First-principles data

Al$_2$GaP$_2$Sb in Cm, No. 8, neutral $\mathrm{P_{Sb}}$ defect, 54-atom supercell, referenced to the pure elements; r2SCAN+D3(BJ); formation energy -0.85 eV
Al$_3$MnLa in R-3m, No. 166, $\mathrm{Mg_{Mn}}$ defect, substituted fraction x = 1/7; HSE06 hybrid DFT; substitution energy 1.60 eV